AuCoO2 (space group P63/mmc) (-1.5% [0001] uniaxial strain) was studied in r²SCAN+rVV10, where its theoretical minimum direct band gap equals 1.383 eV. C4H6N4O3Te2 (space group P-1) was studied in HSE06+D3(BJ) (remark: doubtful), where its conduction-band effective mass equals 3.03 m_e. B4Nb3 (space group Immm) ((100)-plane biaxial strain: +2%) was studied in MS0, where its density of states within about 0.2 eV of the Fermi energy equals 0.306 states/eV per atom. Cd4Se5Sn (space group I-4) was studied in r2SCAN, where its theoretical VBM–CBM gap equals 1.53 eV. Within r2SCAN, Al5Zn (space group Cmmm) is found to have a density of states within about 0.2 eV of the Fermi energy of 0.308 states/eV per atom. Within PBEsol, SeSnTe (space group C2/m) ((100)-plane biaxial strain: +1%) is found to have a ΔE vs. the undeformed cell of 0.507 meV/atom and a mean in-plane stress (negative in compression) of 0.361 GPa. Within PBEsol, Zr2Ni12Si7 (space group P-3) (-2.4% biaxial strain in the (11-20) plane) is found to have a density of states within about 0.4 eV of the Fermi energy of 0.504 states/eV per atom, a ΔE vs. the undeformed cell of 13.13 meV/atom and a mean in-plane stress (negative in compression) of -7.372 GPa. Zn2SnPbAs2Sb2 (space group P1) was studied in r2SCAN, where its density of states within about 0.4 eV of the Fermi energy equals 0.141 states/eV per atom and its total energy with respect to the C2-ordered phase equals 15.17 meV/atom.